formula, space group, method, result
ordered SnS0.2Se0.8, No. 12, r2SCAN, density 5.860 g/cm³; mean distance to the nearest neighbour 2.961 Å; lattice constant a 14.01 Å; lattice constant b 4.229 Å; lattice constant c 10.35 Å; β of the conventional cell 119.4 °
Li5AuO2Te, P4/mmm, r2SCAN, density 4.777 g/cm³; mean distance to the nearest neighbour 2.124 Å; lattice constant a 4.043 Å; lattice constant c 8.321 Å; mean distance from the Li site to its 2 nearest neighbours 2.054 Å